Calculated properties

Y2Sc2AlN5 (space group C2/m), (100) surface, 18.8 Å film by r2SCAN+SOC → ionisation energy 2.75 eV
Sr3P2 (space group P-3m1), (10-10) surface, 13.2 Å film by mBEEF → ionisation energy 3.66 eV